DFT results

In2O6SiZn [R3, no. 146] | r2SCAN | CBM effective mass 0.26 m_0
GeSi4Sn [Imm2, no. 44] | mTASK | CBM effective mass 0.29 m_0
Al2Au2SSe3 [P1, no. 1] | r2SCAN | CBM effective mass 0.42 m_0
GaIn3P3Sb [Cm, no. 8] | HSE06 | CBM effective mass 0.07 m_0